bare Pt(111), one impact of a neutral 4 eV Xe atom, incident at 45° from the normal, on a line that passes 0.88 Å from Pt at the top and 1.29 Å from Pt at the top, slab at 0 K; r2SCAN molecular dynamics (remark: not checked against measurements; one trajectory, not a mean); final number of broken substrate bonds: 0.00
bare W(100) slab, one impact of a neutral 8 eV He atom, incident along the normal, on a line that passes 1.36 Å from W at the top and 1.23 Å from W 1.5 Å below the top, slab at 0 K; r2SCAN molecular dynamics (remark: not checked against measurements; one trajectory, not a mean); final number of broken substrate bonds: 0.00
bare monoclinic HfO2(-111), one impact of a neutral 25 eV Ar atom, incident along the normal, on a line that passes 0.83 Å from O 1.0 Å below the top and 1.46 Å from Hf 1.5 Å below the top, slab at 0 K; r2SCAN molecular dynamics (remark: not checked against measurements; one trajectory, not a mean); final number of broken substrate bonds: 0.00
graphite (0001), one impact of a neutral 30 eV Ar atom, incident along the normal, aimed at a point 0.1 Å from the middle of the widest gap between the top atoms, on a line that passes 1.32 Å from C at the top and 1.36 Å from C at the top, slab at 0 K; r2SCAN molecular dynamics (remark: not checked against measurements; one trajectory, not a mean); final number of broken substrate bonds: 0.00
p(2×2) asymmetric-dimer model of clean Si(100), one impact of a neutral 25 eV H atom, normally incident on a substrate at 0 K, aimed 0.1 Å off the outermost silicon atom, along a line 0.10 Å from top-layer silicon and 1.82 Å from silicon 1.4 Å beneath the top; PBEsol molecular dynamics (remark: not checked against measurements; the pseudopotentials make the closest collision's repulsion too low; one trajectory, not a mean); number of the slab's bonds left broken (between the atoms that remain, after relaxing): 0.00